First-principles data

Y$_{2}$CS (space group R$\bar{3}$m, No. 166) was studied in HISS, where its atomic volume equals 18.9 A^3/atom.
Within r2SCAN, BSbO$_{4}$ (space group F$\bar{4}$3m, No. 216) (remark: without LO-TO splitting) is found to have a highest optical phonon frequency at Γ of 1144 1/cm.
Within r²SCAN+D3(BJ), BaAs$_{2}$O$_{4}$ (space group R$\bar{3}$m, No. 166) is found to have a ΔE$_{f}$ of -1.56 eV per atom.
Within PBEsol, TlLaO$_{3}$ (space group P6$_{3}$/mmc, No. 194) (constrained to the LaInO$_{3}$ lattice) (remark: without LO-TO splitting) is found to have a highest optical phonon frequency at Γ of 597 1/cm.
Ba2In6BiSb (space group Amm2) was studied in HSE06, where its ΔE$_{f}$ equals -0.40 eV per atom.
HgNi$_{2}$FeN (space group P4/mmm, No. 123) was studied in LDA (VWN), where its magnetization M equals 0.42 μB per atom.
Within r2SCAN, ScZrN (space group P-6m2) (-0.75% biaxial strain in the (11-20) plane) (remark: without LO-TO splitting) is found to have a highest optical phonon frequency at Γ of 549 1/cm.
Within PBEsol, BaZnOSe (space group P63mc) is found to have a lowest Γ-point phonon frequency excluding acoustic modes (imaginary reported as negative) of 45.55 1/cm, an average electronic part of the relative permittivity of 5.635, a zero-frequency electronic refractive index (directional average) of 2.374 and a refractive index difference n$_{e}$ − n$_{o}$ of -0.308.
HgZr$_{2}$I$_{2}$Br$_{2}$ (space group C2/m, No. 12) was studied in HISS, where its calculated minimum vertical band gap equals 1.194 eV and its m$_{h}$* (harmonic average over directions) equals 0.950 m0.
Cu$_{6}$TiIr (space group P4/mmm, No. 123) was studied in PET-MAD-S 1.6 (machine-learned potential), where its lowest Γ-point phonon frequency excluding acoustic modes (imaginary reported as negative) equals 110.8 1/cm.
CsYTeSe (space group R3m) was studied in r2SCAN, where its lowest Γ-point phonon frequency excluding acoustic modes (imaginary reported as negative) equals 54.40 1/cm, its average electronic part of the relative permittivity equals 5.457, its zero-frequency electronic refractive index (directional average) equals 2.336 and its refractive index difference n$_{e}$ − n$_{o}$ equals -0.224.
In$_{3}$Ca (space group Pm$\bar{3}$m, No. 221) was studied in r2SCAN, where its e-ph coupling constant equals 0.535 and its electronic mean free path ℓ at 300 K equals 9.280 nm.